DFT results

V_In defect in the interface region of a-HfO$_2$ on a-In$_3$GaZn$_2$O$_8$ (at a depth of 3.2 Å in amorphous In$_3$GaZn$_2$O$_8$ from interface 1) was studied in r2SCAN (remark: one site in one model; shallow levels aren't counted; includes a wider rearrangement of the stack), where its stable charge with the Fermi level at the VBM of amorphous In3GaZn2O8 equals 1 e and its stable charge with the Fermi level at the CBM of amorphous In3GaZn2O8 equals -3 e.